Calculated properties

compound & space group & system & method & remark & result \\
\hline
HfSeTe & P3m1 & under uniaxial strain of -3% in the [1-100] direction & PBE+D3(BJ) & - & volume 26.0 Å³ per atom \\
Ba$_{2}$SrHf$_{3}$O$_{9}$ & Cmmm & - & PBEsol & doubtful & direction-averaged hole mass m$_{h}$ (harmonic mean) 1.206 m_e \\
AlBN$_{2}$ & P-4m2 & [100]–[001] shear strain: +1.2% & LDA & without LO-TO splitting & highest-frequency Γ mode without LO–TO splitting 962 cm-1 \\
smithsonite (ZnCO3) & R-3c & +1.5% biaxial strain in the (0001) plane & LDA & - & direction-averaged hole mass m$_{h}$ (harmonic mean) 1.663 m_e \\